Computed values

DFT-r2SCAN gives tetragonal Y2Ge2Bi [P4/mbm] a V_zz at the Y nucleus of 6.23 ×10²¹ V/m², an EFG asymmetry (Y) of 0.21, a V_zz at the Ge nucleus of -11.1 ×10²¹ V/m², an EFG asymmetry (Ge) of 0.17, a magnitude of the Ge quadrupole coupling constant of 52.6 MHz and a max. NQR freq. (Ge) of 8.75 MHz.
r2SCAN+rVV10 gives LaHBrCl [R3m] a V_zz at the La nucleus of 10.5 ×10²¹ V/m², an EFG asymmetry (La) of 0.00, a magnitude of the La quadrupole coupling constant of 52.4 MHz, a max. NQR freq. (La) of 11.2 MHz, a V_zz at the H nucleus of -0.40 ×10²¹ V/m² and an EFG asymmetry (H) of 0.00.
DFT-r2SCAN predicts that tetragonal ordered Sn0.5Ge0.25Si0.25 [I-42d] has a V_zz at the Sn nucleus of 2.41 ×10²¹ V/m², an EFG asymmetry (Sn) of 0.98, a V_zz at the Ge nucleus of 0.081 ×10²¹ V/m², an EFG asymmetry (Ge) of 0.00, a magnitude of the Ge quadrupole coupling constant of 0.385 MHz and a max. NQR freq. (Ge) of 0.064 MHz.
r2SCAN+rVV10 gives monoclinic CsH3PO3F [P21/c] a V_zz at the F nucleus of 14.6 ×10²¹ V/m² and an EFG asymmetry (F) of 0.03.
DFT-r2SCAN gives monoclinic MgCu2Au8 [C2/m] a V_zz at the Mg nucleus of -0.53 ×10²¹ V/m², an EFG asymmetry (Mg) of 0.36, a magnitude of the Mg quadrupole coupling constant of 2.55 MHz, a max. NQR freq. (Mg) of 0.747 MHz, a V_zz at the Cu nucleus of -0.73 ×10²¹ V/m² and an EFG asymmetry (Cu) of 0.01.
DFT-r2SCAN gives rhombohedral Lu2(CN2)3 [R-3c] a V_zz at the N nucleus of 1.66 ×10²¹ V/m², an EFG asymmetry (N) of 0.49, a magnitude of the N quadrupole coupling constant of 0.820 MHz and a max. NQR freq. (N) of 0.716 MHz.
r2SCAN+rVV10 predicts that hexagonal Cs3Na2CuAs2 [P63/mmc] has a V_zz at the Na nucleus of 1.63 ×10²¹ V/m², an EFG asymmetry (Na) of 0.00, a magnitude of the Na quadrupole coupling constant of 4.10 MHz, a max. NQR freq. (Na) of 2.05 MHz, a V_zz at the Cu nucleus of -11.2 ×10²¹ V/m² and an EFG asymmetry (Cu) of 0.00.
r2SCAN+U predicts that rhombohedral K2LiNiCl6 [R-3m] has a V_zz at the Li nucleus of 0.01 ×10²¹ V/m².
DFT-r2SCAN predicts that hexagonal ZrTi5Al3 [P63/mcm] has a V_zz at the Zr nucleus of 7.19 ×10²¹ V/m², an EFG asymmetry (Zr) of 0.00, a magnitude of the Zr quadrupole coupling constant of 30.6 MHz, a max. NQR freq. (Zr) of 9.18 MHz, a V_zz at the Al nucleus of 0.97 ×10²¹ V/m² and an EFG asymmetry (Al) of 0.83.
DFT-r2SCAN predicts that orthorhombic BiF3 has a V_zz at the Bi nucleus of -11.1 ×10²¹ V/m², an EFG asymmetry (Bi) of 0.17, a magnitude of the Bi quadrupole coupling constant of 113 MHz and a max. NQR freq. (Bi) of 18.8 MHz.
r2SCAN+rVV10 gives monoclinic C6H4BrNO [P21/c] a V_zz at the O nucleus of -18.4 ×10²¹ V/m², an EFG asymmetry (O) of 0.42, a magnitude of the O quadrupole coupling constant of 11.4 MHz, a max. NQR freq. (O) of 3.30 MHz, a V_zz at the N nucleus of -9.56 ×10²¹ V/m² and an EFG asymmetry (N) of 0.22.
DFT-r2SCAN predicts that Sr2Ir3PtSb4 [P-4m2] has a V_zz at the Sr nucleus of 0.79 ×10²¹ V/m², an EFG asymmetry (Sr) of 0.95, a magnitude of the Sr quadrupole coupling constant of 5.84 MHz and a max. NQR freq. (Sr) of 0.899 MHz.
r2SCAN+rVV10 gives orthorhombic La4RhSe3 [Cmmm] a V_zz at the Rh nucleus of -16.4 ×10²¹ V/m² and an EFG asymmetry (Rh) of 0.16.
r2SCAN+U gives triclinic BaCo2(AsO4)2 [P-1] a V_zz at the Ba nucleus of 8.47 ×10²¹ V/m², an EFG asymmetry (Ba) of 0.87, a magnitude of the Ba quadrupole coupling constant of 48.4 MHz, a max. NQR freq. (Ba) of 27.0 MHz, a V_zz at the Co nucleus of -5.34 ×10²¹ V/m² and an EFG asymmetry (Co) of 0.29.
DFT-r2SCAN predicts that tetragonal TiFeCo6 [P4/mmm] has a V_zz at the Ti nucleus of -0.82 ×10²¹ V/m², an EFG asymmetry (Ti) of 0.00, a magnitude of the Ti quadrupole coupling constant of 4.92 MHz, a max. NQR freq. (Ti) of 1.05 MHz, a V_zz at the Fe nucleus of 0.73 ×10²¹ V/m² and an EFG asymmetry (Fe) of 0.00.
DFT-r2SCAN predicts that Ag8Zn4Ga [C2/m] has a V_zz at the Ga nucleus of -1.53 ×10²¹ V/m², an EFG asymmetry (Ga) of 0.04, a magnitude of the Ga quadrupole coupling constant of 6.33 MHz and a max. NQR freq. (Ga) of 3.17 MHz.
r2SCAN+U predicts that CsFeAlF6 [Pnma] has a V_zz at the Cs nucleus of 1.19 ×10²¹ V/m², an EFG asymmetry (Cs) of 0.35, a magnitude of the Cs quadrupole coupling constant of 0.099 MHz, a max. NQR freq. (Cs) of 0.021 MHz, a V_zz at the Fe nucleus of 17.3 ×10²¹ V/m² and an EFG asymmetry (Fe) of 0.23.
r2SCAN+rVV10 predicts that monoclinic Ag2SnTe3 [Cc] has a V_zz at the Sn nucleus of -8.96 ×10²¹ V/m² and an EFG asymmetry (Sn) of 0.83.
DFT-r2SCAN gives monoclinic Ba2Sn2Ge [C2/m] a V_zz at the Ge nucleus of -6.54 ×10²¹ V/m², an EFG asymmetry (Ge) of 0.15, a magnitude of the Ge quadrupole coupling constant of 31.0 MHz and a max. NQR freq. (Ge) of 5.16 MHz.
DFT-r2SCAN gives Ti4AuInN2 [P-6m2] a V_zz at the In nucleus of -23.1 ×10²¹ V/m², an EFG asymmetry (In) of 0.00, a magnitude of the In quadrupole coupling constant of 430 MHz, a max. NQR freq. (In) of 71.7 MHz, a V_zz at the N nucleus of -0.27 ×10²¹ V/m² and an EFG asymmetry (N) of 0.00.
DFT-r2SCAN predicts that hexagonal ErNi2Al3 [P6/mmm] has a V_zz at the Ni nucleus of -1.42 ×10²¹ V/m², an EFG asymmetry (Ni) of 0.64, a magnitude of the Ni quadrupole coupling constant of 5.58 MHz and a max. NQR freq. (Ni) of 2.97 MHz.
DFT-r2SCAN gives rhombohedral ThZnPN [R-3m] a V_zz at the Th nucleus of 14.5 ×10²¹ V/m², an EFG asymmetry (Th) of 0.00, a magnitude of the Th quadrupole coupling constant of 1093 MHz, a max. NQR freq. (Th) of 328 MHz, a V_zz at the Zn nucleus of 2.49 ×10²¹ V/m² and an EFG asymmetry (Zn) of 0.00.
DFT-r2SCAN predicts that orthorhombic Sc2Pt4GaSn [Amm2] has a V_zz at the Ga nucleus of 3.71 ×10²¹ V/m², an EFG asymmetry (Ga) of 0.75, a magnitude of the Ga quadrupole coupling constant of 15.3 MHz, a max. NQR freq. (Ga) of 8.35 MHz, a V_zz at the Sn nucleus of 15.7 ×10²¹ V/m² and an EFG asymmetry (Sn) of 0.20.
r2SCAN+rVV10 gives monoclinic CsRb2Ge2Br7 [C2/m] a V_zz at the Cs nucleus of 1.87 ×10²¹ V/m², an EFG asymmetry (Cs) of 0.20, a magnitude of the Cs quadrupole coupling constant of 0.155 MHz, a max. NQR freq. (Cs) of 0.033 MHz, a V_zz at the Rb nucleus of -1.48 ×10²¹ V/m² and an EFG asymmetry (Rb) of 0.09.